{"compound": "ordered Nb0.5Ta0.5Si", "space_group": "P4/mmm, no. 123", "method": "DFT (r2SCAN)", "elastic Debye temperature [K]": 390.3}
{"compound": "NaLiHgTe2", "space_group": "P-4m2, no. 115", "method": "DFT-PBEsol", "elastic Debye temperature [K]": 156.7}
{"compound": "cubic caesium manganese fluoride", "space_group": "Pm-3m, no. 221", "method": "DFT-PBEsol", "elastic Debye temperature [K]": 329.2}
{"compound": "Ti3NbN4", "space_group": "Cmmm", "method": "DFT-PBEsol", "elastic Debye temperature [K]": 843.7}
{"compound": "ordered AlAs0.5P0.5", "space_group": "P3m1, no. 156", "method": "DFT-PBE", "elastic Debye temperature [K]": 441.2}
{"compound": "ordered Sn0.75Si0.25O2", "space_group": "R-3, no. 148", "method": "DFT-PBE", "elastic Debye temperature [K]": 604.8}
{"compound": "ScBi2AlO6", "space_group": "P-6m2, no. 187", "method": "DFT-PBE", "elastic Debye temperature [K]": 356.8}
{"compound": "TiTaRuCu", "space_group": "P4mm", "method": "DFT-PBEsol", "elastic Debye temperature [K]": 351.4}
{"compound": "BAlNP", "space_group": "Pmc21, no. 26", "method": "DFT-PBE", "elastic Debye temperature [K]": 808.5}
{"compound": "ordered Sn0.25Ge0.375Si0.375", "space_group": "Pm, no. 6", "method": "PET-OMat-S (machine-learned potential)", "elastic Debye temperature [K]": 324.2}
{"compound": "In2GaPSb2", "space_group": "Imm2, no. 44", "method": "DFT (LDA)", "remark": "doubtful", "elastic Debye temperature [K]": 242.3}
{"compound": "TiMoN2", "space_group": "P-6m2, no. 187", "method": "DFT-PBEsol", "elastic Debye temperature [K]": 858.1}